DFT results

[r2SCAN] amorphous InGaZnO4 cooled from the melt at 270 K/ps, O atom (bonded to 1 In and 2 Ga; 3.16 Å from the defect) at interstitial H (charge -1; as a hydroxyl; nearest metals Zn at 2.4 Å, Zn at 2.4 Å, In at 2.5 Å, Ga at 2.6 Å and In at 2.6 Å) (remark: such values missed their lab check; a learned potential made the glass; metals trap two of the electrons, and in HSE06 such forms are almost never as stable as charge +1): C_Q (e²qQ/h) of ¹⁷O = 3.36 MHz, η (EFG) = 0.64